FePdSi4 (R-3m), (11-20) surface, 7.5 Å film by SevenNet-l3i5 (machine-learned potential) → surface energy 1.38 J/m²